compound; symmetry; system; experiment; functional; remark; result
molybdenum(V) fluoride; No. 12; -; formation enthalpy -1385 kJ/mol; RPBE//rev-vdW-DF2; "not checked against measurements; has imaginary modes; open d shells are described poorly without a U"; ΔHf -2.40 eV/atom
initially adsorbate-free TiN(100) slab with F added at an areal density of 5.6 nm⁻²; -; recoil ejection of F from the surface, outermost F atom with 1 F-Ti bond to the surface, recoil along the outward surface normal, 0.71 nm² cell, 0 K; -; r2SCAN molecular dynamics; "not checked against measurements; the fragment may still share charge with the slab where its flight was stopped"; estimated outward translational energy of the desorbed F atom after a recoil of 6.625 eV 0.31 eV
gas-phase dissociative ionization e⁻ + FeCpCl(CO)2 → FeCpCl(CO) + CO⁺ + 2 e⁻; -; -; -; PBE0-D3(BJ)//ωB97X-D3(BJ); "not checked against measurements; a ground state's spin is unsure"; thermochemical threshold at 0 K 14.93 eV
the Σ21 (4-21)[11-2] symmetric tilt grain boundary in rock-salt HfN; -; -; -; LAK + Landauer transport; the same calculation in r2SCAN missed its lab check on pure metals' clean boundaries; "area-specific resistance 1.71 fΩ m²; mean reflection coefficient for electrons 65.9 %; Landauer conductance per unit cross-sectional area 0.3860 ×10¹⁵ S/m²"
SiO₂(101) (α-cristobalite, 4.9 single silanols/nm²); -; "band of the bend of NH bonded to Hf and N (mixed with the Hf-N stretch of NH bonded to Hf and N; the lower in wavenumber of 2 such; one mode per cell) at the reacting site after the step O-HfCl3* + N2H4 → O-HfCl2(NHNH2)* + HCl (earlier: HfCl4 binds at O-H and loses Cl as HCl), simulation cell of 1.6 nm²"; -; r2SCAN+rVV10; "such values missed their lab check in r2SCAN+rVV10; the product may have lower forms; less sure, as it couples to atoms that were held"; harmonic vibrational wavenumber ν̃ 479 cm⁻¹
interstitial H in non-crystalline Ga-Zn oxide of metal ratio Ga:Zn = 1:1; -; total charge -1, r(H–Ga)₁ = 1.57 Å, r(H–Ga)₂ = 2.18 Å, r(H···O) = 2.40 Å to the nearest O; -; r2SCAN meta-GGA; "a learned potential made the glass; this method's wavenumbers just missed their lab check"; "top harmonic frequency among the H vibrations 1892 cm⁻¹; QB(H) -0.45 e"
cleavage of the Si–O bond by aqueous HF₂⁻ in the SiF₃-OSi(OH)₃ cluster model of SiO₂; -; associative pathway, 3 additional explicit waters, etchant concentration 1 mol/L; -; PBE0-D3(BJ)/SMD//B3LYP-D4; this method missed its lab check; "free energy of activation ΔG_act (25 °C, max. rise from reactants or any prior minimum) 33.5 kJ mol⁻¹; decadic logarithm of the Eyring–Polanyi rate per bond in s⁻¹ at 25 °C with etchant at 1 mol dm⁻³ 6.9"
hafnon (hafnium(IV) silicate); -; complex formed by a P atom occupying a Si lattice site and the H interstitial, ground-state configuration in each charge state; -; HSE06 hybrid DFT; not checked against measurements; "relaxation volume of the defect with charge -2, electron chemical potential at the VBM 7.5 Å3; relaxation volume (charge state -2, electron reservoir at the CBM) -0.4 Å3; strain derivative of the defect formation energy, dE_f/dε, for biaxial tension in the (001) plane, q = -2, EF at the VBM -4 meV/%; strain derivative of the defect formation energy for uniaxial stress along [100] (tensile strain positive), charge state -2, EF at the VBM, minimum over defect orientations -15 meV/%; max ∂E_form/∂ε for [100] uniaxial stress, tension positive, maximum taken over orientations, charge state q = -2, εF = VBM 11 meV/%"
bond-breaking step that turns adsorbed Al(CH₃)₃F into adsorbed Al(CH₃)₃ plus fluorine adatom on Al/Rh-terminated RhAl(110); -; -; -; rev-vdW-DF2; "this method missed its lab check; only an estimate, as no saddle converged; the top lies below the separated reactants or products"; barrier height from the adsorbed reactant to the transition state 0.01 eV
bare Mo(110); -; "C atom (bonded to 2 H and 2 C; one of 2 alike) of intact adsorbed BuSH, coverage 0.89 per nm²"; -; r2SCAN on r2SCAN+rVV10 geometries; "at best metastable, as a reacted form is lower; the hole is probably overscreened in this small cell; a charge-transfer final state, so the main line may lie higher"; "net Bader charge of the core-ionized carbon atom, core-hole charge included -1.06 e; increase in the adsorbate's Bader electron population with the core hole (an overestimate of the charge transfer) 0.42"
Pd₅Ga₃; No. 55; crystal structure from r2SCAN, cell edges c, a, b in order of increasing length; -; r2SCAN with spin–orbit coupling + Boltzmann transport with a constant mean free path; "the same calculation in r2SCAN missed its lab check; a component's sign depends on the scattering that is assumed"; "295 K ordinary Hall coeff. (low field, B along a, − for electrons, + for holes) -2.35 ×10⁻¹⁰ m³/C; ordinary Hall coefficient for B ∥ b and ωcτ ≪ 1 at 295 K (RH < 0 for electrons) -4.35 ×10⁻¹⁰ m³/C; low-field ordinary Hall coefficient RH at 295 K for B ∥ c -4.02 ×10⁻¹⁰ m³/C; ordinary ⟨RH⟩ (295 K, B → 0, orientation average) -3.57 ×10⁻¹⁰ m³/C"
pristine RuAl (110) facet; -; "Si atom (in SiH; bonded to H, and to 2 Ru of the surface; one of 2 alike) of reacted Si2H6 (split into 2 × SiH (on Ru) and 4 × H (on Ru)), areal coverage of 1.00 per square nanometer"; -; r2SCAN ΔSCF on r2SCAN+rVV10 geometries; "not checked against measurements; other products may be lower"; "Si 2p3/2 CLS (reference: Si bonded to 3 H and Si in Si₂H₆ gas, adsorbate-free surface WF added) -2.72 eV; ΔBE_initial(Si 2p3/2) vs Si bonded to 3 H and Si in gas-phase Si₂H₆ (adsorbate-free surface WF added) 0.79 eV; core-hole relaxation part of the work-function-corrected ΔEB(Si 2p3/2) w.r.t. Si attached to 3 H and Si in gas-phase Si₂H₆ (adsorbate-free surface's φ added) -3.51 eV"
Mo(NH₃)(PF₃)₂ on β-Mo₂N(001) with both Mo and N atoms in the terminating layer; -; -; -; r2SCAN+rVV10//rev-vdW-DF2; "the same calculation in rev-vdW-DF2 missed its lab check; some starts fell apart, so it may be short-lived"; formation energy relative to Mo(s), HF(g), PH₃(g), NH₃(g) and H₂(g) -6.33 eV
the aqueous equilibrium [WO2F4]²⁻ + HF ⇌ [WOF5(OH)]²⁻; -; -; -; DLPNO-CCSD(T)/CBS//B3LYP-D4 plus ωB97M-V/SMD solvation with no outer waters; not checked against measurements, and ωB97M-V/SMD's mean absolute error on binding constants is 8.1 log units; log10(Keq) at T = 25 °C -9.7
gaseous (3-dimethylaminopropyl)dimethylindium (InMe2(dmp)); -; "C atom (bonded to 3 H and In; one of 2 alike), one molecule in free space"; -; r2SCAN on r2SCAN+rVV10 geometries; -; "net Bader charge of the carbon atom in the ground state -0.42 e; net Bader charge of the core-ionized carbon atom, core-hole charge included -1.17 e"
pseudomorphic Al₀.₂₅Ga₀.₇₅As/GaAs(001); -; "As atom (bonded to 1 Al at 2.45 Å and 3 Ga at 2.46 Å; 0.7 Å into the GaAs from the interface) in a stack"; -; r2SCAN ΔSCF on HSE06 geometries; "atoms' shifts narrowly missed their lab check; one small model of the interface; the alloy is an ordered stand-in"; ΔEB(As 3d) referenced to the average line position inside the GaAs -0.05 eV